DFT results

When trigonal Ba2PtZn6 (P-3m1) is calculated with r2SCAN, the imaginary part of the interband dielectric function at 3 eV is 7.0 and the imaginary part of the interband dielectric function at 5 eV is 4.0. We ran r2SCAN on monoclinic Ni3RhAs8 (P2/m) and found that its imaginary part of the interband dielectric function at 0.5 eV is 22, its imaginary part of the interband dielectric function at 0.75 eV is 29, its imaginary part of the interband dielectric function at 1 eV is 26, its imaginary part of the interband dielectric function at 1.25 eV is 25, its imaginary part of the interband dielectric function at 1.5 eV is 26 and its imaginary part of the interband dielectric function at 2 eV is 24. When orthorhombic K3Au5Tl (Imma) is calculated with r2SCAN, the imaginary part of the interband dielectric function at 3 eV is 7.6 and the imaginary part of the interband dielectric function at 5 eV is 3.5. When monoclinic CaCoP (C2/m) is calculated with r2SCAN, the imaginary part of the interband dielectric function at 0.5 eV is 15, the imaginary part of the interband dielectric function at 0.75 eV is 31, the imaginary part of the interband dielectric function at 1 eV is 30, the imaginary part of the interband dielectric function at 1.25 eV is 21, the imaginary part of the interband dielectric function at 1.5 eV is 18 and the imaginary part of the interband dielectric function at 2 eV is 12. When orthorhombic La2PdN (Cmcm) is calculated with r2SCAN, the imaginary part of the interband dielectric function at 3 eV is 8.8 and the imaginary part of the interband dielectric function at 5 eV is 7.7. When cubic SrPd4Sn12 (Im-3) is calculated with r2SCAN, the imaginary part of the interband dielectric function at 0.5 eV is 143, the imaginary part of the interband dielectric function at 0.75 eV is 88, the imaginary part of the interband dielectric function at 1 eV is 57, the imaginary part of the interband dielectric function at 1.25 eV is 43, the imaginary part of the interband dielectric function at 1.5 eV is 29 and the imaginary part of the interband dielectric function at 2 eV is 27. When tetragonal Sc4MoSi3 (I4/mcm) is calculated with r2SCAN, the imaginary part of the interband dielectric function at 0.5 eV is 57, the imaginary part of the interband dielectric function at 0.75 eV is 42, the imaginary part of the interband dielectric function at 1 eV is 25, the imaginary part of the interband dielectric function at 1.25 eV is 17, the imaginary part of the interband dielectric function at 1.5 eV is 17 and the imaginary part of the interband dielectric function at 2 eV is 17. When Y8C3NSe3 (R-3m) is calculated with r2SCAN, the imaginary part of the interband dielectric function at 3 eV is 4.6 and the imaginary part of the interband dielectric function at 5 eV is 7.3. We ran r2SCAN on Ni5Zn2Sn (I4/mmm) and found that its imaginary part of the interband dielectric function at 3 eV is 8.1 and its imaginary part of the interband dielectric function at 5 eV is 8.5. We ran r2SCAN on rhombohedral ScHf4N5 (R-3m) and found that its imaginary part of the interband dielectric function at 0.5 eV is 85, its imaginary part of the interband dielectric function at 0.75 eV is 20, its imaginary part of the interband dielectric function at 1 eV is 7.6, its imaginary part of the interband dielectric function at 1.25 eV is 3.7, its imaginary part of the interband dielectric function at 1.5 eV is 1.9 and its imaginary part of the interband dielectric function at 2 eV is 0.66. We ran r2SCAN on tetragonal La2Pd4CuZn3 (P-4m2) and found that its imaginary part of the interband dielectric function at 0.5 eV is 72, its imaginary part of the interband dielectric function at 0.75 eV is 67, its imaginary part of the interband dielectric function at 1 eV is 42, its imaginary part of the interband dielectric function at 1.25 eV is 24, its imaginary part of the interband dielectric function at 1.5 eV is 20 and its imaginary part of the interband dielectric function at 2 eV is 13. We ran r2SCAN on cubic Tb4MgIr (F-43m) and found that its imaginary part of the interband dielectric function at 0.5 eV is 86, its imaginary part of the interband dielectric function at 0.75 eV is 52, its imaginary part of the interband dielectric function at 1 eV is 40, its imaginary part of the interband dielectric function at 1.25 eV is 30, its imaginary part of the interband dielectric function at 1.5 eV is 18 and its imaginary part of the interband dielectric function at 2 eV is 20. When Mg3AgZn8 (P3m1) is calculated with r2SCAN, the imaginary part of the interband dielectric function at 3 eV is 12 and the imaginary part of the interband dielectric function at 5 eV is 2.4. When tetragonal Mg6ZnCrO8 (P4/mmm) is calculated with r²SCAN+U, the imaginary part of the interband dielectric function at 3 eV is 0.05 and the imaginary part of the interband dielectric function at 5 eV is 0.12. When Ca4Rh3H12 (Im-3m) is calculated with r2SCAN, the imaginary part of the interband dielectric function at 0.5 eV is 29, the imaginary part of the interband dielectric function at 0.75 eV is 6.6, the imaginary part of the interband dielectric function at 1 eV is 2.6, the imaginary part of the interband dielectric function at 1.25 eV is 1.4, the imaginary part of the interband dielectric function at 1.5 eV is 1.5 and the imaginary part of the interband dielectric function at 2 eV is 0.56. We ran r2SCAN on Sr2In3Ga (Cm) and found that its imaginary part of the interband dielectric function at 0.5 eV is 30, its imaginary part of the interband dielectric function at 0.75 eV is 28, its imaginary part of the interband dielectric function at 1 eV is 30, its imaginary part of the interband dielectric function at 1.25 eV is 26, its imaginary part of the interband dielectric function at 1.5 eV is 26 and its imaginary part of the interband dielectric function at 2 eV is 32.